First-principles data

Calculations on the junction of two (111)-oriented face-centered cubic rhodium crystals separated by 4 atomic planes of (110)-oriented body-centered cubic molybdenum (listed from the bottom up, matched at 6:5:6 surface cells, strained by up to 3%, each crystal's close-packed rows turned from the last one's by 19° then 19°, the two leads twinned) with r2SCAN (remark: this method missed its lab check; an idealized interface; it has moments that may be an artifact; a lower structure may exist) yield an interfacial adhesion energy between the Mo and the upper Rh of 4.88 J/m2.
Calculations on the reaction HCl(g) → HCl(surface, split or whole) on hydroxylated bixbyite In2O3(111), with 3.4 bridging OH per nm², after adsorbing 1.1 HCl per nm² (1.78 nm² cell) with r2SCAN+rVV10 (remark: not checked against measurements; a rebuilt layer, which a real surface needn't reach) yield a mean energy of reaction for building up this coverage from zero of -2.16 eV and a mean reaction energy between 0.6 nm⁻² and this coverage of -2.15 eV.
Calculations on rupture of the silicon–carbon bond of the low-k organosilicate model compound Si(OSiH$_{3}$)(OH)$_{2}$-CH$_{3}$ by the OH⁻ anion in an aqueous medium (3 further explicit waters, etchant at 1 mol/L, associative path) with PBE0-D3(BJ)/SMD//B3LYP-D4 (remark: this method missed its lab check) yield a Gibbs free energy of the reactant complex relative to the separated reactants at 25 °C of -8.6 kJ mol⁻¹, a first transition-state free energy with respect to infinitely separated reactants (silicon–oxygen bond formation and hydrogen transfer, 25 °C) of 57.4 kJ mol⁻¹, a ΔG of the adduct intermediate with respect to the separate reactants at 25 °C of 33.7 kJ mol⁻¹, a G(TS2) − ΣG(isolated reactants) for Si–C bond breaking with H transfer at 25 °C of 126.6 kJ mol⁻¹ and a ΔG$_{PC}$ relative to isolated reactants (T = 25 °C) of -94.8 kJ mol⁻¹.
With transition-state theory on r2SCAN+rVV10, we obtain for the reaction Ru(EtCp)2 → C14H17Ru* + H* (by C-H scission; Ru(EtCp)2 = bis(ethylcyclopentadienyl)ruthenium) at a full inhibitor layer of 3-hexyne (bound by hexyne → C6H9* + ½ H2; 3.4 per nm²), less one molecule per cell, on bare W(110) (1.48 nm² cell, gas at 10 Pa) (remark: not checked against measurements; with estimated vibrations) an Arrhenius activation energy of the reaction from the adsorbed state at 250 °C of 0.72 eV, a log10 of the attempt frequency for reaction from the adsorbed state in s⁻¹ at 250 °C of 12.6, a common logarithm of the forward reaction rate coefficient (per second, from the adsorbed state) at 250 °C of 5.7, a log10 of the back-reaction rate constant in s⁻¹ at 250 °C of -1.9 and a log10 of the reaction probability per impingement at T = 250 °C of -5.0.
Calculations on Ag$_\text{Ga}$ in wurtzite GaN (charge -2, no free-carrier scattering, 1e20 defects/cm³, averaged over directions) with PBEsol (partly with r2SCAN force constants) + T-matrix and Boltzmann transport (remark: the same calculation in r2SCAN missed its lab check on dopants that give free carriers; the defect's scattering is probably a little low) yield a κ$_{lat}$(200 K) of 124 W/(m·K), a κ$_{lat}$(400 K) of 70.9 W/(m·K) and a κ$_{lat}$(600 K) of 52.3 W/(m·K).
Calculations on CF4 adsorbed on fluorinated monoclinic HfO2(001), with 7.6 bridging F per nm² (coverage 0.95 per nm², intact) with r2SCAN+rVV10 (remark: one of several forms of this termination; the surface is metastable, as it has a lower form) yield a slab deformation energy of 0.03 eV, a molecular deformation energy on adsorption of 0.03 eV, an interaction energy between the deformed adsorbate and the deformed surface of -0.48 eV, a nonlocal dispersion contribution to the adsorption energy of -0.23 eV, a change in zero-point energy upon adsorption of 0.02 eV and a highest normal-mode wavenumber of the adsorbate in the harmonic approximation of 1281 cm-1.
With a collision-limit estimate on ωB97M(2)//PBE0-D3(BJ), we obtain for the gas-phase reaction Ga(SiH3)Cl2 → GaCl2 + SiH3 (remark: not checked against measurements) a log10 of an upper bound on the high-pressure rate constant in s⁻¹ at 200 °C of -14.7, a log10 of an upper bound on the high-pressure rate constant in s⁻¹ at 300 °C of -9.1 and a log10 of an upper bound on the high-pressure rate constant in s⁻¹ at 400 °C of -5.1.
Calculations on the gas-phase dissociative electron attachment e⁻ + Al(MeCp) → Al⁻ + MeCp with ωB97M-V//ωB97X-D3(BJ) (remark: not checked against measurements) yield a minimum energy thermochemically required for the reaction at 0 K of 3.68 eV.